First-principles data

dimerized Si(100) (2×1) fully covered by OH/H pairs, one per dimer, with the OH groups in line along one side of the row, C atom (in C5H9N2, which has no bond to the surface; bonded to 3 H and N; C-N 1.45 Å) of reacted 1,3-dimethylimidazol-2-ylidene (turned into C5H9N2 (with H from the slab, with no bond to the surface)), coverage 0.85 per nm² by HSE06 ΔSCF on r2SCAN+rVV10 geometries (remark: other products may be lower) -> C 1s core ionization energy (relative to the vacuum level of the surface with no adsorbate, calibrated using one experimental peak) 292.26 eV
clean Co(0001), C atom (in C6H18N3Si; bonded to 3 H and N; one of 6 alike) of reacted SiH(NMe2)3 (split into C6H18N3Si (on Co) and H (on Co)), coverage 1.19 per nm² by PBEsol ΔSCF on r2SCAN+rVV10 geometries (remark: its lab check passed, but had no case like this; other products may be lower; the hole is probably overscreened in this small cell; a charge-transfer final state, so the main line may lie higher) -> C 1s core-electron binding energy (CEBE) from EF on a scale anchored to one measured line 286.21 eV
(101) face of alpha-cristobalite SiO2 carrying 4.9 hydroxyls per square nanometre as single silanols, C atom (in C8H13HfO; bonded to 3 C and Hf) of the adsorbed product of the step O-H* + Hf(MeCp)2Me(OMe) → O-Hf(MeCp)Me(OMe)* + MeCpH, coverage 0.61 per nm² by HSE06 ΔSCF on r2SCAN+rVV10 geometries (remark: its lab check passed, but had no case like this; the product may have lower forms) -> C 1s core ionization energy (relative to the vacuum level of the surface with no adsorbate, calibrated using one experimental peak) 290.47 eV
clean Ru(0001), C atom (bonded to 3 H and N; one of 2 alike) of intact adsorbed HNMe2, coverage 0.99 per nm² by PBEsol ΔSCF on r2SCAN+rVV10 geometries (remark: its lab check passed, but had no case like this) -> C 1s core-electron binding energy (CEBE) from EF on a scale anchored to one measured line 285.44 eV
bare MgO(100) surface, C atom (bonded to 3 H and C; one of 4 alike) of intact adsorbed SiH3(NiPr2), coverage 0.71 per nm² by HSE06 ΔSCF on r2SCAN+rVV10 geometries (remark: its lab check passed, but had no case like this) -> C 1s core ionization energy (relative to the vacuum level of the surface with no adsorbate, calibrated using one experimental peak) 289.16 eV
bare α-Al2O3(0001), C atom (bonded to 3 H and C) of intact adsorbed EtCOOH, coverage 0.73 per nm² by HSE06 ΔSCF on r2SCAN+rVV10 geometries (remark: at best metastable, as a reacted form is lower) -> C 1s core ionization energy (relative to the vacuum level of the surface with no adsorbate, calibrated using one experimental peak) 290.85 eV
bare Rh(111), C atom (bonded to 3 H and N; one of 4 alike) of intact adsorbed SiMe2(NMe2)2, coverage 1.01 per nm² by PBEsol ΔSCF on r2SCAN+rVV10 geometries (remark: its lab check passed, but had no case like this) -> C 1s core-electron binding energy (CEBE) from EF on a scale anchored to one measured line 285.54 eV
bare W(110), C atom (in C4H4; bonded to H and 2 C, and to 2 W of the surface) of reacted thiophene (split into C4H4 (on W) and S (on W)), coverage 0.88 per nm² by r2SCAN ΔSCF on r2SCAN+rVV10 geometries (remark: its lab check passed, but had no case like this; other products may be lower) -> C 1s core-electron binding energy (CEBE) from EF on a scale anchored to one measured line 284.37 eV
bare non-crystalline InGaZnO4, C atom (bonded to 2 H, C and Al; C-C 1.54 Å, C-Al 1.95 Å) of intact adsorbed AlEt3, coverage 0.86 per nm² by r2SCAN ΔSCF on r2SCAN+rVV10 geometries (remark: its lab check passed, but had no case like this; one small patch, and a learned potential made the glass; at best metastable, as a reacted form is lower) -> C 1s core ionization energy (relative to the vacuum level of the surface with no adsorbate, calibrated using one experimental peak) 288.88 eV
bare Cu(111), C atom (bonded to 3 H and Ga) of intact adsorbed GaMe, coverage 1.14 per nm² by r2SCAN ΔSCF on r2SCAN+rVV10 geometries (remark: its lab check passed, but had no case like this; the hole is probably overscreened in this small cell) -> C 1s core-electron binding energy (CEBE) from EF on a scale anchored to one measured line 283.84 eV
Mo(110), with half a layer of O in threefold hollows (2×1), C atom (bonded to 3 H and C; one of 2 alike) of intact adsorbed acetone, coverage 0.89 per nm² by r2SCAN ΔSCF on r2SCAN+rVV10 geometries -> C 1s core-electron binding energy (CEBE) from EF on a scale anchored to one measured line 285.37 eV
hydroxylated m-HfO2(-111) with terminal and bridging OH coverages of 2.3 and 2.3 nm⁻², C atom (in C8H8O2Ru; bonded to O and Ru; one of 2 alike) of the adsorbed product of the step Ru(chd)(CO)3 → Ru(chd)(CO)2* + CO (chd = 1,3-cyclohexadiene), coverage 0.76 per nm² by HSE06 ΔSCF on r2SCAN+rVV10 geometries (remark: its lab check passed, but had no case like this; the product may have lower forms) -> C 1s core ionization energy (relative to the vacuum level of the surface with no adsorbate, calibrated using one experimental peak) 292.41 eV
gaseous tris(ethylcyclopentadienyl)yttrium (Y(EtCp)3), C atom (bonded to 2 H and 2 C; one of 3 alike), isolated molecule by HSE06 ΔSCF on r2SCAN+rVV10 geometries (remark: its lab check passed, but lacked some of these elements) -> carbon 1s ionisation energy referred to the vacuum level and calibrated against one measured line 290.53 eV, shift in C 1s core ionisation energy relative to carbon attached to 4 H in CH4 gas -0.31 eV
Ge(100)-(2×1), with one H on each dimer atom, C atom (in C9H24HfN3; bonded to 3 H and C; one of 3 alike) of the adsorbed product of the step Ge-H* + Hf(NEtMe)4 → Ge-Hf(NEtMe)3* + HNEtMe, coverage 0.78 per nm² by r2SCAN ΔSCF on r2SCAN+rVV10 geometries (remark: its lab check passed, but had no case like this; the product may have lower forms) -> C 1s core ionization energy (relative to the vacuum level of the surface with no adsorbate, calibrated using one experimental peak) 289.96 eV
bare (001) surface of C54-TiSi2, C atom (bonded to H, 2 C and Pt, and to Ti of the surface) of intact adsorbed Pt(MeCp)Me3, coverage 0.64 per nm² by RPBE ΔSCF on r2SCAN+rVV10 geometries (remark: its lab check passed, but had no case like this; the thin slab distorts; the surface is metastable, as it has a lower form; partly dissociated, with a bond stretched by over 18%; at best metastable, as a reacted form is lower) -> C 1s core-electron binding energy (CEBE) from EF on a scale anchored to one measured line 284.44 eV
hydroxylated (001) surface of anatase TiO2 with 4.7 terminal OH groups per nm², C atom (in C4H12N, which has no bond to the surface; bonded to 3 H and C) of reacted BuNH2 (turned into C4H12N (with H from the slab, with no bond to the surface)), coverage 0.78 per nm² by HSE06 ΔSCF on r2SCAN+rVV10 geometries (remark: the real surface's full reconstruction is left out; other products may be lower) -> C 1s core ionization energy (relative to the vacuum level of the surface with no adsorbate, calibrated using one experimental peak) 290.41 eV
p(2×2)-O/Ir(111) (0.25 ML, fcc hollow), C atom (bonded to 2 C and 2 Co) of intact adsorbed dicobalt hexacarbonyl tert-butylacetylene, coverage 0.98 per nm² by PBEsol ΔSCF on r2SCAN+rVV10 geometries (remark: its lab check passed, but had no case like this; at best metastable, as a reacted form is lower) -> C 1s core-electron binding energy (CEBE) from EF on a scale anchored to one measured line 284.20 eV
gaseous trimethylamine (NMe3), C atom (bonded to 3 H and N; one of 3 alike), isolated molecule by PBEsol ΔSCF on r2SCAN+rVV10 geometries -> carbon 1s ionisation energy referred to the vacuum level and calibrated against one measured line 291.28 eV, shift in C 1s core ionisation energy relative to carbon attached to 4 H in CH4 gas 0.44 eV
gaseous triisopropoxoaluminium (Al(OiPr)3), C atom (bonded to H, O and 2 C; one of 3 alike), isolated molecule by r2SCAN ΔSCF on r2SCAN+rVV10 geometries (remark: its lab check passed, but lacked some of these elements) -> carbon 1s ionisation energy referred to the vacuum level and calibrated against one measured line 291.92 eV, shift in C 1s core ionisation energy relative to carbon attached to 4 H in CH4 gas 1.08 eV, initial-state term of ΔEB(C 1s) relative to C attached to 4 H in CH4 gas 1.97 eV, final-state relaxation contribution to the C 1s chemical shift from carbon bonded to 4 hydrogen atoms in the free CH4 molecule -0.89 eV
clean Al(111), C atom (bonded to H and 2 C; one of 3 alike) of intact adsorbed pyridine, coverage 0.91 per nm² by PBEsol ΔSCF on r2SCAN+rVV10 geometries (remark: its lab check passed, but had no case like this; a charge-transfer final state, so the main line may lie higher) -> C 1s core-electron binding energy (CEBE) from EF on a scale anchored to one measured line 285.08 eV
gaseous dicobalt hexacarbonyl tert-butylacetylene (CCTBA), C atom (bonded to 3 H and C; one of 3 alike), isolated molecule by HSE06 ΔSCF on r2SCAN+rVV10 geometries -> carbon 1s ionisation energy referred to the vacuum level and calibrated against one measured line 290.46 eV, shift in C 1s core ionisation energy relative to carbon attached to 4 H in CH4 gas -0.38 eV
bare NiAl(110) surface, C atom (bonded to 3 H and Al; one of 2 alike) of intact adsorbed AlHMe2, coverage 1.08 per nm² by r2SCAN ΔSCF on r2SCAN+rVV10 geometries (remark: its lab check passed, but had no case like this; partly dissociated, with a bond stretched by over 18%) -> C 1s core-electron binding energy (CEBE) from EF on a scale anchored to one measured line 282.92 eV
gaseous bis(acetylacetonato)platinum (Pt(acac)2), C atom (bonded to O and 2 C; one of 4 alike), isolated molecule by r2SCAN ΔSCF on r2SCAN+rVV10 geometries (remark: its lab check passed, but lacked some of these elements) -> carbon 1s ionisation energy referred to the vacuum level and calibrated against one measured line 291.97 eV, shift in C 1s core ionisation energy relative to carbon attached to 4 H in CH4 gas 1.13 eV, initial-state term of ΔEB(C 1s) relative to C attached to 4 H in CH4 gas 2.90 eV, final-state relaxation contribution to the C 1s chemical shift from carbon bonded to 4 hydrogen atoms in the free CH4 molecule -1.77 eV
bare TiN(100) surface, C atom (bonded to 3 H and N; one of 8 alike) of intact adsorbed Zr(NMe2)4, coverage 0.86 per nm² by PBEsol ΔSCF on r2SCAN+rVV10 geometries (remark: its lab check passed, but had no case like this; the hole is probably overscreened in this small cell) -> C 1s core-electron binding energy (CEBE) from EF on a scale anchored to one measured line 286.45 eV